We ran DFT-PBE on CoAgAl (I4mm) (-1.6% uniaxial strain along [001]) and found that its mean transverse strain ε_trans is 0.602 %.
When orthorhombic Al3 Cu1 Ni1 Ru3 (Amm2) (+0.5% biaxial strain in the (001) plane) is calculated with DFT-PBEsol, the V/N is 12.8 A^3/atom.
We ran DFT-PBEsol on delta-MoN (P6_3mc) (-4.5% uniaxial strain along [0001]) and found that its a-axis lattice constant is 5.776 Å, its cell parameter along the c axis is 5.374 Å, its ρ is 9.406 g/cc, its mean nearest-neighbour distance is 2.114 Å, its shortest N–neighbor distance in the first coordination shell is 2.104 Å and its distance from N to its farthest first-shell neighbor is 2.174 Å. Experimentally, unstrained MoN (hexagonal) has a density of 9.18 g/cm³ (theoretical density). Experimentally, unstrained MoN (hexagonal, P63mc) has a = 5.725, c = 5.608 Å (superstructure cell with doubled axes).
We ran DFT-PBE on tetragonal Cs2 I6 Pb1 Sn1 (P4/mmm) and found that its E_f is -1.10 eV/atom.
When cubic Ag3 Sn1 (Pm-3m) is calculated with PET-OMAD-S (machine-learned potential) (remark: without LO-TO splitting), the highest optical phonon frequency at Γ is 161 cm⁻¹.
When defect chalcopyrite CdIn2Te4 (I-4) is calculated with SevenNet-l3i5+D3(BJ) (machine-learned potential), the E_f is -0.33 eV/atom.
When monoclinic As4 Au6 K3 Na3 (Cm) is calculated with DFT-PBEsol (remark: doubtful: the gap is so narrow that the bands may be inverted), the me* is 0.13 m_0.
We ran DFT-PBE on Ga1 Sb1 and found that its V/N is 30.0 A^3/atom.
We ran DFT-r2SCAN on hexagonal Al1 In1 O3 (P6_3/mmc) (+1% biaxial strain in the (10-10) plane) (remark: doubtful) and found that its orientationally averaged effective hole mass (harmonic average) is 1.504 m_0.
When GeSiO4 (F-43m) is calculated with DFT-r2SCAN, the ν (Hill average) is 0.366, the longitudinal wave velocity of the polycrystalline aggregate is 9.139 km s⁻¹, the speed of sound (shear waves, polycrystal) is 4.205 km s⁻¹ and the Debye temperature (elastic) is 528.7 K.
When tetragonal ordered InCl0.75Br0.25 (P4/mmm) (at 1.5 GPa) is calculated with DFT-PBEsol, the calculated minimum vertical band gap is 0.556 eV.
When monoclinic Al2 Ga1 In3 Sb6 (Cm) (+0.8% biaxial strain in the (100) plane) is calculated with HSE06@PBE, the calculated VBM–CBM gap is 0.57 eV.
We ran DFT (LDA) on monoclinic Se5 Ta1 V1 (Pm) (+1% biaxial strain in the (001) plane) (remark: doubtful: the gap is so narrow that the bands may be inverted) and found that its me* is 1.51 m_0.
We ran RPBE on trigonal Ge2 Sb1 Sc1 Se5 (P3m1) (remark: doubtful: it includes the strain energy of another functional's geometry) and found that its E_f is -0.54 eV/atom.
We ran DFT-r2SCAN on hexagonal C2 Ga1 Nb1 (P6_3mc) and found that its V/N is 13.5 A^3/atom.
When rhombohedral C4 Nb3 Zr1 (R-3m) (+2% biaxial strain in the (0001) plane, other dimensions held) is calculated with CHGNet 0.3.0 (machine-learned potential), the ΔE vs. the undeformed cell is 17.81 meV/atom and the mean in-plane stress σ∥ (positive = tensile) is 11.32 GPa.
When Cd2Ga2O5 (P-3m1) (at 6 GPa) is calculated with DFT (LDA) (remark: without LO-TO splitting), the highest optical phonon frequency at Γ is 560 cm⁻¹.
When a two-dimensional crystal of Se2 Ta1 (on the lattice of TaS2) is calculated with DFT-r2SCAN, the mean density of states in a window of roughly ±0.2 eV centred on EF is 0.782 states/eV per atom.
When trigonal C3 Pb4 Si1 (P3m1) (at 2 GPa) is calculated with rev-vdW-DF2, the calculated VBM–CBM gap is 0.00 eV.
When hexagonal As2 Co2 Ni1 Pd1 (P-62m) is calculated with PET-OMat-S (machine-learned potential) (remark: without LO-TO splitting), the highest optical phonon frequency at Γ is 298 cm⁻¹.
We ran DFT-PBEsol on tetragonal SiS2 (I-42d) (-3% uniaxial strain along [100]) and found that its ΔE vs. the undeformed cell is 1.924 meV/atom and its axial stress under uniaxial loading (tensile positive) is -0.933 GPa.
We ran r2SCAN+rVV10 on orthorhombic Ca2 Cr2 O5 (Pbam) (+2% biaxial strain in the (001) plane) (remark: not the ground state) and found that its net magnetic moment μ is 0.67 μB/atom.
We ran rSCAN on tetragonal Pb2 Se3 Sn1 (I4/mmm) and found that its V/N is 28.6 A^3/atom.
We ran PBE+SOC on tetragonal Pb1 Si1 (I-4m2) (remark: doubtful: it includes the strain energy of another functional's geometry) and found that its E_f is 0.60 eV/atom.